DFT results

With DFT (PBE), we obtain for cadmium tin sulfide (Cd4SnS6) (#9) a mean atomic volume of 26.2 Å³/atom.

Calculations on lanthanum iridium phosphide (LaIrP) (#109) ((110) plane strained biaxially by -0.75%) with DFT (PBEsol) yield a density of electronic states g(E) within roughly 0.2 eV on either side of the Fermi level of 0.635 states/eV per atom, an elastic strain energy of 1.691 meV per atom and a mean biaxial stress (tension positive) of -1.734 GPa.

Calculations on Ba2SbTaO6 (#225) (under 5 GPa) with DFT (LDA) yield a mean atomic volume of 14.4 Å³/atom.

Calculations on HfTi3O8 (C2/m) (-1.5% uniaxial strain along [010]) with DFT (PBEsol) (remark: doubtful) yield a conduction-band effective mass of 0.90 m_0.

Calculations on IrRh (Pmmm) (-1.5% uniaxial strain along [001], other dimensions held) with LAK yield a density of electronic states g(E) within roughly 0.2 eV on either side of the Fermi level of 1.048 states/eV per atom.

Measurements on unstrained MnO (manganosite, cubic, Fm-3m) find a density of 5.37 g/cm³. Calculations on MnO (I-4m2) (+0.75% biaxial strain in the (001) plane) with DFT (LDA) yield a lattice parameter along the a axis of 3.295 angstrom, a cell parameter along the c axis of 4.175 angstrom, a density of 5.199 g cm⁻³, an average nearest-neighbour interatomic distance of 1.950 angstrom, a shortest O–X distance (X in the first shell) of 1.950 angstrom and a maximum first-shell bond length around oxygen of 1.950 angstrom.

With SevenNet-0 (machine-learned potential), we obtain for lanthanum lutetium aluminum oxide (LaLuAl2O6) (#164) a lowest zone-center optical phonon frequency (negative if imaginary) of 85.01 1/cm.

Experimentally, H2O (ice, P63/mmc) has a formation enthalpy of -292.05 kJ/mol (298 K). Calculations on ice XI (H2O) with PBE+D3(BJ) yield an E_f of -1.08 eV per atom.